DFT results

Hg2Zn4SeTe5 (space group P3m1), neutral antisite Zn on the Hg sublattice (next to 3 Se and 1 Te), 48-site supercell
functional: HSE
computed widest gap near the Fermi level: 0.631 eV
computed gap between filled and empty levels: 0.631 eV

ordered In0.2Ga0.4Al0.4P (space group I-4m2)
functional: rev-vdW-DF2
computed widest gap near the Fermi level: 1.315 eV
computed gap between filled and empty levels: 1.315 eV

epsilon-indium(III) sulfide, Pd on the In site, 6.25% Pd substitution
functional: GGA-PBEsol
remark: doubtful: the moment doesn't fit the electron count, so bands are partly filled on this k-mesh
computed widest gap near the Fermi level: 0.663 eV
computed gap between filled and empty levels: 0.000 eV
experiment: undoped In2S3 (β, I41/amd): band gap 2.1 eV (indirect)

BaScAuSe3 (space group Cmcm)
functional: DD-RSH-CAM+SOC
computed widest gap near the Fermi level: 1.763 eV
computed gap between filled and empty levels: 1.763 eV

β-lead(II) oxide (space group Pbcm), Hf on the Pb site, 1 in every 16 substituted
functional: HSE
computed widest gap near the Fermi level: 1.842 eV
computed gap between filled and empty levels: 0.837 eV
experiment: undoped PbO (orthorhombic, Pbcm): band gap 2.7 eV (indirect)

Hg3Se2Cl2 (space group I213), P on the Se site, 1 in every 8 substituted
functional: r²SCAN
remark: doubtful
computed widest gap near the Fermi level: 0.878 eV
experiment: undoped Hg3Se2Cl2 (I213): band gap 3.2 eV

KNa2Cu3P2 (space group R-3m), Pd substituting for Cu, 1 in 12
functional: vdW-DF-cx
computed widest gap near the Fermi level: 0.393 eV
computed gap between filled and empty levels: 0.000 eV

Rb3TeF (space group Pm-3m), As on the Te site, 1 in every 7 substituted
functional: DD-PBE0
computed widest gap near the Fermi level: 2.030 eV
computed gap between filled and empty levels: 0.000 eV
net spin moment of the cell: 1 μB
largest spin moment on one atom: 0.821 μB

ordered Ga0.25Al0.75P0.25As0.75 (space group Amm2)
functional: M06-SX
computed widest gap near the Fermi level: 2.188 eV
computed gap between filled and empty levels: 2.188 eV

magnesium selenate (space group Pnma), Br on the O site (site 3 of 3), 1 in every 32 substituted
functional: HSE
computed widest gap near the Fermi level: 1.737 eV
computed gap between filled and empty levels: 1.737 eV
net spin moment of the cell: 1 μB
largest spin moment on one atom: 0.361 μB

CdZn5S3Se3 (space group R3), neutral S vacancy (site 2 of 3), 24-atom cell
functional: ωB97X
computed widest gap near the Fermi level: 6.780 eV
computed gap between filled and empty levels: 6.780 eV

wolframite-type zinc tungstate, P on the Zn site, 1 in every 8 substituted
functional: CAM-B3LYP
remark: doubtful
computed widest gap near the Fermi level: 4.784 eV